Calculated properties

When CdZn4S5 in I-4, #82 is calculated with r2SCAN+rVV10, the crystallographic density Dx is 4.36 g/cm³, the energy above the convex hull of competing phases is 6 meV per atom and the atomization energy per atom is 3.27 eV atom⁻¹.